{"formula": "VReS2Te2", "sg": "P-6m2", "xc": "r²SCAN+D3(BJ)", "mean density of states in a window of roughly ±0.2 eV centred on EF [states/eV per atom]": 0.385, "near-EF spin polarization [%]": -14.73, "largest single-site spin moment (m_max) [Bohr magnetons]": 0.958}
{"formula": "Si2N2O", "sg": "Cmc21", "case": "ε_[100] = +1%, uniaxial", "xc": "DFT (PBE)", "calculated lowest direct band-gap energy E_dir [eV]": 4.833}
{"formula": "NiAg", "sg": "R-3m", "xc": "SevenNet-l3i5 (machine-learned potential)", "atomic volume [Å3/atom]": 14.7}
{"formula": "Fe2GaP", "sg": "P21", "xc": "DFT (PBEsol)", "minimum first-shell distance around Ga [Å]": 2.372, "longest center-to-vertex distance in the Ga coordination polyhedron [Å]": 2.832}